DFT results

r2SCAN+rVV10 predicts that one Se atom on free-standing 1H-MoS₂ monolayer doped with one O on an upper-face S site (remark: r2SCAN+rVV10 missed the one such barrier measured; bonds of the sheet break open; new bonds form within the sheet; the atom probably desorbs more easily than it passes) has a ΔE‡ for passage from above, landing-site reference of 7.28 eV and a barrier to pass through the sheet from where it lands, from below of 7.28 eV.
rev-vdW-DF2 on r2SCAN+rVV10 geometries predicts that a single Pb atom adsorbed on a free-standing 1H-MoS₂ monolayer containing one substitutional Re at one Mo site (remark: not checked against measurements; assumes that the spin changes freely) has a penetration barrier through the sheet from the landing site of 6.27 eV.
HSE06+rVV10 on r2SCAN+rVV10 geometries predicts that one Cs atom on a free-standing 1H-WS₂ sheet with an O impurity on one S site of the upper surface (remark: not checked against measurements) has a ΔE‡ for downward passage through the sheet, relative to the landing site on the upper face of 13.96 eV and a penetration barrier from below, relative to the landing site of 13.46 eV.
rev-vdW-DF2 on r2SCAN+rVV10 geometries predicts that one Y atom on a free-standing 1H-MoSe₂ sheet with an O impurity on one Se site of the upper surface (remark: not checked against measurements; from below, a trap on the path costs more to leave; assumes that the spin changes freely) has a ΔE‡ for downward passage through the sheet, relative to the landing site on the upper face of 2.55 eV and a penetration barrier from below, relative to the landing site of 1.33 eV.
r2SCAN+rVV10 gives one O atom on free-standing graphene with a four-atom hole (one C and its three neighbours) (remark: r2SCAN+rVV10 missed the one such barrier measured; a lower site may be missing; the atom falls into the opening, which then holds it; leaving the opening costs more) a penetration barrier through the sheet from the landing site of 0.00 eV.
HSE06-D3(BJ) on r2SCAN+rVV10 geometries predicts that one H atom on free-standing graphene with a divacancy (remark: r2SCAN+rVV10 missed the one such barrier measured; a trap on the path costs more to leave; only between two bound sites, not for getting free; leaving the opening costs more; partly strain, at r2SCAN+rVV10's lattice constant) has a penetration barrier through the sheet from the landing site of 0.13 eV.
rev-vdW-DF2 predicts that one Cs atom on a free-standing 1H-TaS₂ sheet with an O impurity on one S site of the upper surface (remark: not checked against measurements) has a ΔE‡ for downward passage through the sheet, relative to the landing site on the upper face of 8.82 eV and a penetration barrier from below, relative to the landing site of 8.54 eV.
rev-vdW-DF2 on r2SCAN+rVV10 geometries predicts that a single Ga atom adsorbed on a free-standing 1H-MoS₂ monolayer containing one substitutional Re at one Mo site (remark: not checked against measurements) has a penetration barrier through the sheet from the landing site of 4.28 eV.
rev-vdW-DF2 on r2SCAN+rVV10 geometries gives one Sr atom on free-standing monolayer 1T-ZrS2 with one S vacancy in the upper face (remark: not checked against measurements; assumes that the spin changes freely) a ΔE‡ for downward passage through the sheet, relative to the landing site on the upper face of 3.21 eV, a penetration barrier from below, relative to the landing site of 3.44 eV and an E_b for penetration through the sheet, from the most stable site of 3.49 eV.
rev-vdW-DF2 on r2SCAN+rVV10 geometries gives Ca/1H-MoTe₂ monolayer with one upper-face Te monovacancy (one Ca atom, no substrate) (remark: not checked against measurements; assumes that the spin changes freely) a ΔE‡ for downward passage through the sheet, relative to the landing site on the upper face of 3.82 eV and a penetration barrier from below, relative to the landing site of 1.90 eV.
rev-vdW-DF2 on r2SCAN+rVV10 geometries gives one chlorine atom on suspended defect-free graphene (remark: r2SCAN+rVV10 missed the one such barrier measured; bonds of the sheet break open; the atom probably desorbs more easily than it passes; partly strain, at r2SCAN+rVV10's lattice constant) a penetration barrier through the sheet from the landing site of 13.03 eV.
rev-vdW-DF2 on r2SCAN+rVV10 geometries gives single Sc atom on freestanding 1T-ZrS₂ monolayer with two S vacancies at nearest sites on opposite faces (remark: not checked against measurements; may not be converged; the empty opening is metastable; a trap on the path costs more to leave; the highest hop lies on one face, not in the crossing) a penetration barrier through the sheet from the landing site of 1.12 eV.